PBEsol predicts that Sr2YBiO6 (space group C2/m, monoclinic) has a mean electron mass of 0.50 m_e. r2SCAN predicts that Al2CS (space group P-4m2, tetragonal) has a hole mass (harmonic mean over directions) of 0.489 m_e. LDA gives CdZn3TeSSe2 (space group Amm2, orthorhombic) a shear modulus (Hill average) of 23.70 GPa, a Young's modulus (Hill average) of 63.09 GPa, a highest zone-centre vibration of the computed cell of 272.6 cm⁻¹, a Poisson's ratio (Hill average) of 0.331, a longitudinal speed of sound in a polycrystal of 4.127 km/s and a transverse speed of sound in a polycrystal of 2.074 km/s. BEEF-vdW gives tetradymite-type Hf2PTe2 (space group R-3m, rhombohedral) (remark: without LO-TO splitting) a top optical phonon of 337 cm-1. PBEsol gives Sr2TaNbO7 (space group Cm, monoclinic) a volume of 17.6 Å³/atom. r²SCAN+D3(BJ) gives strontium peroxide (space group Cmcm, orthorhombic) (+2% biaxial strain parallel to (001), zero out-of-plane strain) a lowest optical phonon at the zone centre (negative if imaginary) of 90.41 cm⁻¹, a mean electronic relative permittivity of 2.633 and a long-wavelength refractive index (mean over directions) of 1.623. PET-MAD-S 1.6 (machine-learned potential) predicts that ordered PbSe0.8Te0.2 (space group R-3m, rhombohedral) (remark: without LO-TO splitting) has a top optical phonon of 157 cm-1. PBEsol gives MgCu2GeSeTe3 (space group Cm, monoclinic) (lattice fixed to that of MgCu2SiSeTe3) (remark: without LO-TO splitting) a top optical phonon of 282 cm-1. LDA (VWN) gives HfV2S4Se2 (space group P-3m1) a density of states within about 0.2 eV of the Fermi level of 0.456 states/eV per atom, a spin polarisation near the Fermi level of 53.46 % and a largest spin moment on one atom of 1.001 μB. rev-vdW-DF2 predicts that W4Pd (space group Fmmm, orthorhombic) (remark: doubtful: it includes the strain energy of another functional's geometry) has an energy of formation of 0.06 eV/atom. HSE06 gives Au2Ag8InSb (space group C2/m, monoclinic) (at p = 10 GPa) (remark: doubtful) a density of states within about 0.4 eV of the Fermi level of 0.195 states/eV per atom. r2SCAN gives ordered MgS0.25Te0.75 (space group Cm, monoclinic) (remark: without LO-TO splitting) a top optical phonon of 326 cm-1. LDA predicts that InGaCdO4 (space group Imma) has an energy of formation of -1.75 eV/atom. r2SCAN predicts that anti-ThCr2Si2-type La2BiO2 ([001], [100] shear strain component = +2.25%) has a density of states within about 0.2 eV of the Fermi level of 0.154 states/eV per atom, an energy relative to the unstrained cell of 0.864 meV/atom and a shear stress of 0.520 GPa. PBEsol predicts that LiRhNiIn (space group F-43m) has a lowest optical phonon at the zone centre (negative if imaginary) of 161.4 cm⁻¹. AM05 predicts that BeZn3S3Se (space group R3m, rhombohedral) has a volume of 18.9 Å³/atom.